{"compound": "hexagonal TaSi2(0001) on hexagonal TiB2(10-11)", "method": "r2SCAN+rVV10", "ideal work of separation (W_sep) [J/m^2]": 3.97, "smallest cross-interface atomic separation [Å]": 2.12, "contact potential difference (CPD) [eV]": -0.37}